First-principles data

Calculations on an O atom (of a hydroxyl; neighbours Zn at 2.04 Å (which has 6 O), Zn at 2.06 Å (4 O), In at 2.24 Å (6 O); H at 0.975 Å; 0.98 Å from the defect) at interstitial H (charge +1; as a hydroxyl; nearest metals Zn at 2.4 Å, Zn at 2.5 Å, Ga at 2.6 Å, In at 2.8 Å and Zn at 2.8 Å) in amorphous InGaZnO4 quenched at 270 K/ps with LAK ΔSCF on r2SCAN geometries (remark: a learned potential made the glass; includes a lasting rearrangement of the glass; without the cell's charged background, about 0.2 eV higher per unit of positive charge) yield a core-level O 1s binding-energy shift (relative to its element's mean in the defect-free film) of 1.86 eV.